{"formula": "clean NiSi(010) (Pnma setting, b the shortest axis)", "case": "Mo atom (in Cl4Mo; bonded to 4 Cl, and to Si of the surface) of reacted MoCl5 (split into Cl4Mo (on Ni and Si) and Cl (on Si)), coverage 0.89 per nm²", "xc": "RPBE ΔSCF on r²SCAN+rVV10 geometries", "remark": "not checked against measurements; the thin slab distorts; the surface is metastable, as it has a lower form; other products may be lower; about the mean of a spin-split line; less sure for a transition metal in a compound", "Mo 3d5/2 core-level shift vs. Mo bonded to 6 C in gaseous molybdenum hexacarbonyl (adsorbate-free surface work function added) [eV]": -2.28}
{"formula": "gas-phase dissociation GaMeCl → GaCl + CH3", "xc": "CCSD(T)//ωB97X-D3(BJ)", "remark": "not checked against measurements", "bond dissociation energy (BDE) at 0 K [eV]": 0.81}
{"formula": "a-HfO2 with a surface OH coverage of 6.7 per nm²", "case": "reaction O-H* + Ru(EtCp)2 → O-Ru(EtCp)* + EtCpH (Ru(EtCp)2 = bis(ethylcyclopentadienyl)ruthenium) at a full inhibitor layer of acetylacetone (enol) (bound by Hacac + OH* → C5H7O2* + H2O; 3.3 per nm²), 1.19 nm² cell, gas at 10 Pa", "xc": "transition-state theory on optB88-vdW//r²SCAN+rVV10", "remark": "not checked against measurements; a surface atom is drawn up, over an unknown barrier; one patch of a glass that a learned potential made; with estimated vibrations", "Ea,des of the gaseous product at 250 °C (Arrhenius) [eV]": 0.94, "log10 of the desorption rate constant of the gaseous product in s⁻¹ at 250 °C": 9.6}
{"formula": "bare Co(0001)", "case": "full inhibitor layer of butylphosphonic acid (bound by BuPO3H2 → PC4H10O3* + ½ H2), 1.47 nm² cell, 5.4 molecules per nm²", "xc": "r²SCAN+rVV10", "diameter of the largest hole left once the weakest-bound molecule is removed [angstrom]": 1.6, "vdW surface coverage fraction": 1, "largest opening diameter [angstrom]": 0.0, "mean height of the topmost atoms of the molecules above the surface [angstrom]": 8.7}
{"formula": "the Σ13 (111) twist grain boundary in diamond-cubic Si", "xc": "r2SCAN", "remark": "not checked against measurements", "γGB [J/m2]": 0.611, "excess volume normalized by grain boundary area [angstrom]": 0.12}
{"formula": "gas-phase reaction Zn(C2H5)Cl → Zn(C2H5) + Cl", "xc": "ωB97M(2)//PBE0-D3(BJ)", "remark": "not checked against measurements", "reaction enthalpy at 298 K [kJ/mol]": 454.0}
{"formula": "the gas-phase dissociative electron attachment e⁻ + TeF3 → TeF2⁻ + F", "xc": "r²SCAN-D4//ωB97X-D3(BJ)", "remark": "not checked against measurements", "minimum energy thermochemically required for the reaction at 0 K [eV]": 1.16}
{"formula": "amorphous InGaZnO4", "case": "In atom (bonded to 5 O; 2.96 Å from the defect) at interstitial H (charge -1; as H on metal; nearest metals Zn at 1.7 Å, Zn at 1.7 Å, Ga at 2.2 Å, In at 2.8 Å and In at 3.0 Å)", "xc": "LAK on r²SCAN geometries", "remark": "such values missed their lab check, which had only other elements; a learned potential made the glass; usually not the lowest form at this charge", "C_Q (e²qQ/h) of ¹¹⁵In [MHz]": 170}
{"formula": "beta-Si3N4", "sg": "P63/m", "case": "C on Si's site next to interstitial O, charge -2", "xc": "r2SCAN", "remark": "such values missed their lab check", "initial-state N 1s core-level binding-energy shift relative to the perfect crystal (single atom 1.5 Å from the defect center, lower value of the 2 inequivalent sites at that distance) [eV]": -0.26, "initial-state N 1s core-level shift (CLS, binding-energy scale) from pristine bulk for one atom in the shell 1.5 Å from the defect center, higher in value of the shell's 2 site classes [eV]": -0.03, "N 1s binding energy shift relative to defect-free bulk in the initial-state approximation (single atom 2.2 Å from the defect centre) [eV]": -3.29, "initial-state Si 2p core-level binding-energy shift relative to the perfect crystal (single atom 2.7 Å from the defect center, lower value of the 2 inequivalent sites at that distance) [eV]": -0.64, "initial-state Si 2p core-level shift (CLS, binding-energy scale) from pristine bulk for one atom in the shell 2.7 Å from the defect center, higher in value of the shell's 2 site classes [eV]": -0.58, "Si 2p binding energy shift relative to defect-free bulk in the initial-state approximation (single atom 2.8 Å from the defect centre) [eV]": -0.80}
{"formula": "zinc-blende Ge0.5Si0.5", "case": "substitutional Sb impurity at the Ge site, with the pure elements as reservoirs", "xc": "r²SCAN with HSE06 band edges", "remark": "not checked against measurements", "energy of defect formation with the Fermi level at the gap centre [eV]": 0.82, "favoured charge state with the Fermi energy at the middle of the band gap [e]": 1}
{"formula": "Ta-doped Rh Σ5 (310)[001] symmetric tilt grain boundary (fcc)", "case": "substituting for Rh 2.3 Å from the boundary plane, one solute atom per 0.91 nm²", "xc": "r2SCAN", "remark": "this method missed its lab check", "solute segregation energy, referenced to a substitutional site in bulk Rh (negative values favour segregation) [eV]": -0.10}
{"formula": "adsorbed C atom on Si-terminated t-WSi2(112)", "xc": "rev-vdW-DF2", "remark": "the surface itself rearranges", "net atoms-in-molecules (AIM) charge of the adsorbate [e]": -1.98, "change in work function due to adsorption of one adsorbate per 1.24 nm² [eV]": 0.05, "highest adsorbate normal-mode frequency (harmonic approximation) [cm^-1]": 791}